First-principles data

formula & space group & case & functional & remark & result \\
\hline
Rh3Ir & Pm-3m & +1.5% uniaxial strain along [001] & PBEsol & - & DOS near EF (about ±0.2 eV) 1.248 states/eV per atom; average vF 5.135 10⁵ m/s; E(ε) − E(0) 3.636 meV/atom; applied uniaxial stress (σ > 0 for tension) 5.653 GPa \\
CaCd5As4 & P-3m1, #164 & - & r2SCAN & - & DOS near EF (about ±0.2 eV) 0.086 states/eV per atom \\
Ta2Nb2Pt & Cm & +1.2% uniaxial strain along [010] & PBEsol & - & DOS near EF (about ±0.2 eV) 0.788 states/eV per atom; E(ε) − E(0) 1.383 meV/atom; applied uniaxial stress (σ > 0 for tension) 2.050 GPa \\
SrMg5 & P6/mmm, #191 & on the lattice of SrIn5 & r2SCAN & - & DOS near EF (about ±0.2 eV) 0.464 states/eV per atom; orientationally averaged unscreened plasma frequency 5.017 eV; Drude ħω_p (ab-plane component) 4.808 eV; c-axis Drude plasma frequency 5.411 eV; direction-averaged ρλ 14.95 10⁻¹⁶ Ω m²; basal-plane ρλ 16.05 10⁻¹⁶ Ω m² \\
Mo2RhCo & Pmmm & +3.6% uniaxial strain along [001], other dimensions held & SCAN+rVV10 & - & DOS near EF (about ±0.2 eV) 0.585 states/eV per atom; average vF 4.864 10⁵ m/s \\
Sn5Ge2Si3 & Imm2, #44 & -1.6% biaxial strain in the (100) plane & HSE06 & - & DOS near EF (about ±0.2 eV) 0.038 states/eV per atom; E(ε) − E(0) 5.952 meV/atom; mean biaxial stress (tension positive) -2.125 GPa \\
AuCuGaAl & Cmme & on the lattice of IrCuGaAl & r2SCAN+SOC & - & DOS near EF (about ±0.2 eV) 0.350 states/eV per atom \\
trivanadium silicide & Pm-3m, #221 & - & HSEsol & - & DOS near EF (about ±0.2 eV) 0.884 states/eV per atom; average vF 2.450 10⁵ m/s \\
V2Mn & I4/mmm & -1% biaxial strain in the (110) plane & r2SCAN+rVV10 & - & DOS near EF (about ±0.2 eV) 0.460 states/eV per atom; average vF 5.248 10⁵ m/s; E(ε) − E(0) 2.880 meV/atom; mean biaxial stress (tension positive) -3.900 GPa \\
YAu3P & P4mm & - & mBEEF & doubtful: it relaxed to a cell whose proportions differ from the given one's by over 8% & DOS near EF (about ±0.2 eV) 0.263 states/eV per atom \\
Ga4AlN4Sb & R3m & - & BLYP & - & DOS near EF (about ±0.2 eV) 0.114 states/eV per atom \\
Ti2RuSi2 & Immm, #71 & -0.8% biaxial strain in the (001) plane & TM & - & DOS near EF (about ±0.2 eV) 0.625 states/eV per atom; E(ε) − E(0) 2.942 meV/atom; mean biaxial stress (tension positive) -3.811 GPa \\